First-principles data

Zr (P6_3/mmc, No. 194), substitutional Se solute on the Zr site at the (0001) deformation fault (I2) by RPBE on r2SCAN geometries (remark: not checked against measurements) → segregation energy at the site closest to the fault plane (negative = bound) -0.474 eV
Os (P6_3/mmc, No. 194), substitutional Ag solute on the Os site at the (0001) deformation fault (I2) by RPBE on r2SCAN geometries (remark: not checked against measurements; the reference site may not be converged) → segregation energy at the site closest to the fault plane (negative = bound) -0.743 eV